First-principles data

Q: What does AK13 give for AgCu2InSe4Ti [P-42m] (remark: doubtful)?
A: The directional harmonic mean hole mass ⟨1/m_h*⟩⁻¹ is 1.057 m₀.

Task: estimate the r²SCAN result for Cu2Ni5Ti [I4/mmm] (+1.6% (001) biaxial strain).
Answer: lattice parameter along the a axis 3.654 Å, lattice constant c 13.47 Å, calculated density 8.652 g/cm3, ⟨d_NN⟩ 2.476 Å, min. Ti–1NN distance 2.497 Å and d_max from Ti to its first coordination shell 2.584 Å

Q: What does EAM (force field) give for Ag2Al6MoNi [Amm2] (under uniaxial strain of -2% in the [100] direction) (remark: doubtful: it relaxed to a cell whose proportions differ from the given one's by over 8%)?
A: The average volume per atom is 16.8 A^3/atom.

Task: estimate the GGA-PBEsol result for γ′-Co3Nb.
Answer: average volume per atom 11.5 A^3/atom

Q: What does r²SCAN give for Li2MgSnTe4 [I-4]?
A: The directional harmonic mean hole mass ⟨1/m_h*⟩⁻¹ is 0.461 m₀.

Task: estimate the r2SCAN+D3(BJ) result for CuS2C2O6H6 [P-1].
Answer: maximum site-projected spin moment 0.736 μB

Q: What does MACE-MPA-0 (machine-learned potential) give for TiWAs [P-62m]?
A: The elastic constant C44 is 77.91 GPa, the Hill-averaged Poisson ratio is 0.362, the isotropic aggregate V_P is 5.377 km s⁻¹, the polycrystalline transverse sound velocity is 2.503 km s⁻¹ and the Debye temperature derived from elastic moduli is 335.6 K.

Task: estimate the optPBE-vdW result for Al2CaSb [P4/mmm] (fixed CaIn2Sb cell).
Answer: DOS near E_F (about ±0.2 eV) 0.467 states/eV per atom